(101) surface of α-cristobalite SiO2 with 4.9 F/nm², ligand transfer F* + TiBr4 → Br* + TiFBr3, which hands Br to a top Si atom (originally bonded to 3 O and 1 F), A = 1.63 nm² per surface cell / transition-state theory on r2SCAN+rVV10 (remark: this method missed its lab check on barriers) / log10 of the rate per vacant site in s⁻¹ for barrier crossing from the gas phase, 1 Torr and 150 °C -12.0 / log10 of the rate per vacant site in s⁻¹ for barrier crossing from the gas phase, 1 Torr and 250 °C -9.7 / log10 of the rate per vacant site in s⁻¹ for barrier crossing from the gas phase, 1 Torr and 350 °C -8.1 / log10 of the surface reaction rate constant in s⁻¹ at 150 °C, from the adsorbed state -3.7 / log10 of the surface reaction rate constant in s⁻¹ at 250 °C, from the adsorbed state -0.8 / log10 of the surface reaction rate constant in s⁻¹ at 350 °C, from the adsorbed state 1.2
H-passivated Ge(001)-(2×1), reaction SiH3CH3(g) + H* → SiH2CH3* + H2(g) (exchange with a surface group; the two bonds swap partners) at a surface Ge atom, lateral cell area of 2.56 nm² / transition-state theory on rev-vdW-DF2//r2SCAN+rVV10 (remark: not checked against measurements) / log₁₀ of the rate of crossing the barrier from the gas, per free site, in s⁻¹, at p = 1 Torr and T = 300 °C -14.4 / log₁₀ of the rate of crossing the barrier from the gas, per free site, in s⁻¹, at p = 1 Torr and T = 400 °C -11.8 / log₁₀ of the rate of crossing the barrier from the gas, per free site, in s⁻¹, at p = 1 Torr and T = 500 °C -9.9 / log10 of the surface reaction rate constant in s⁻¹, starting from the adsorbed state, at 300 °C -5.7 / log10 of the surface reaction rate constant in s⁻¹, starting from the adsorbed state, at 400 °C -3.0 / log10 of the surface reaction rate constant in s⁻¹, starting from the adsorbed state, at 500 °C -0.9
bare Si(111)-(2×2) with adatoms and rest atoms, etch step PF3(g) → F (on 1 Si) + PF2 (on 1 Si), with the surface's Si-Si and Si-Si parted, and Si-Si formed (PF3 breaking its P-F bond), A = 1.54 nm² per surface cell / transition-state theory on rev-vdW-DF2//r2SCAN+rVV10 (remark: not checked against measurements; a lower path may exist) / log10 of the rate per vacant site in s⁻¹ for barrier crossing from the gas phase, 1 Torr and 25 °C -8.1 / log10 of the rate per vacant site in s⁻¹ for barrier crossing from the gas phase, 1 Torr and 250 °C -3.8 / log10 of the rate per vacant site in s⁻¹ for barrier crossing from the gas phase, 1 Torr and 600 °C -1.4 / log10 of the surface reaction rate constant in s⁻¹ at 25 °C, from the adsorbed state -2.1 / log10 of the surface reaction rate constant in s⁻¹ at 250 °C, from the adsorbed state 4.0 / log10 of the surface reaction rate constant in s⁻¹ at 600 °C, from the adsorbed state 7.2